Computed values

[HSE06@PBE] chalcopyrite silver gallium sulfide, neutral missing sulfur atom, 32-atom cell: theoretical widest band gap in the vicinity of the Fermi level = 1.815 eV, theoretical E_gap (HOMO-LUMO) = 1.815 eV; vs experimental value: undoped AgGaS2 (I-42d): band gap = 2.7 eV